Simulation summary

crystal  system  theory  remark  Fermi level above the amorphous Al2O3 VBM at which charge states 0 and -1 have equal formation energy [eV]
V_O–H complex near the a-Al2O3/a-SiO2 interface  d_int = 2.1 Å (in a-Al2O3, from interface #1)  HSE06  one site in one model; a metastable level; the defect moves or rebonds away from this site; includes a wider rearrangement of the stack; this method missed its lab check  3.58